Computed values

Formula; Symmetry; Case; Method; Result
RuCo2PtAl4; Cmmm, orthorhombic; neutral Pt antisite on the Ru site (Pt_{Ru}), supercell size: 32 atoms; HSE06 hybrid DFT; "near-Fermi-level density of states (DOS, window half-width ≈ 0.4 eV) 0.225 states/eV per atom; near-EF spin polarization 8.59 %; total magnetization of the cell 6.451 μ_B; maximum spin magnetic moment on a single atom 1.276 μ_B"
LaPd2Ge; Pnma, orthorhombic; -; r2SCAN+SOC; near-Fermi-level density of states (DOS, window half-width ≈ 0.4 eV) 0.390 states/eV per atom
T′-La2CuO4; I4/mmm; Sc substituting for Cu, 1 in 5; HSE06 hybrid DFT; near-Fermi-level density of states (DOS, window half-width ≈ 0.4 eV) 0.078 states/eV per atom
ZrNb3Fe8; R3m, rhombohedral; Mo substitutional on Zr (Mo_{Zr}), sublattice concentration 1/4; r2SCAN meta-GGA; "near-Fermi-level density of states (DOS, window half-width ≈ 0.4 eV) 0.844 states/eV per atom; near-EF spin polarization 22.61 %; total magnetization of the cell 68.67 μ_B; maximum spin magnetic moment on a single atom 2.556 μ_B"
Ti3Mo3Al2; R32, rhombohedral; -; DFT-LDA; near-Fermi-level density of states (DOS, window half-width ≈ 0.4 eV) 1.104 states/eV per atom
Nb3W5; Im-3m, cubic; neutral H interstitial (H_{i}), supercell size: 32 atoms; DFT (PBEsol); near-Fermi-level density of states (DOS, window half-width ≈ 0.4 eV) 0.481 states/eV per atom
A15 Cr3Ge; -; Ga substitutional on Ge (Ga_{Ge}), with 12.5% gallium; BEEF-vdW; near-Fermi-level density of states (DOS, window half-width ≈ 0.4 eV) 0.790 states/eV per atom
NbCo9Al2; P4/mmm, tetragonal; -; r2SCAN meta-GGA; "near-Fermi-level density of states (DOS, window half-width ≈ 0.4 eV) 0.795 states/eV per atom; near-EF spin polarization -69.71 %; maximum spin magnetic moment on a single atom 1.594 μ_B"